CaGe2As2 in R-3m, sheet, 2 layers by rVV10 → electron affinity (EA) 3.92 eV
SrNaAs in No. 216, (110) surface plane, 10.1 Å film by revTPSS → electron affinity (EA) 2.46 eV
Pt$_{2}$HfS$_{3}$Se$_{3}$, Te substitutional on S (site 2 of 3) in a sheet, 1 in 9 by GGA-PBEsol → electron affinity (EA) 4.56 eV
SrSiAs$_{2}$O$_{8}$ in No. 12, (100) surface plane, 3.9 Å film by GGA-PBEsol → electron affinity (EA) 5.62 eV
copper indium ditelluride (CuInTe$_{2}$) in No. 31, (100) surface plane, 4.4 Å film by GGA-PBEsol → electron affinity (EA) 4.33 eV
ordered Hg$_{0.2}$Zn$_{0.8}$S$_{0.4}$Te$_{0.6}$ in No. 8, (010) surface plane, 6.2 Å film by HISS+SOC → electron affinity (EA) 3.33 eV
SnZrHfSe$_{6}$, atomically thin sheet by HISS → electron affinity (EA) 5.67 eV
Pb$_{2}$CaTe$_{3}$ in No. 71, (010) surface plane, 9.6 Å film by LDA → electron affinity (EA) 3.89 eV
IrRbTe$_{2}$ in No. 166, (11$\bar{2}$0) surface plane, 8.2 Å film by LDA → electron affinity (EA) 3.26 eV
Bi$_{2}$Sb$_{4}$STe$_{8}$ in No. 8, atomically thin sheet, 1 layer by r2SCAN+rVV10 → electron affinity (EA) 4.36 eV
AuCuSeS3 in P21/m, (001) surface, 15.3 Å film by HSE03+SOC → electron affinity (EA) 4.38 eV
InScSe$_{2}$ in No. 160, (11$\bar{2}$0) surface plane, 9.6 Å film by GGA-PBEsol → electron affinity (EA) 4.04 eV